First-principles data

With rev-vdW-DF2, we obtain for TaSSe (space group R3m) a cell volume per atom of 21 A^3/atom.
Calculations on Hf3Ir5 (space group Pbam) with PET-OMAD-S (machine-learned potential) yield a cell volume per atom of 16 A^3/atom.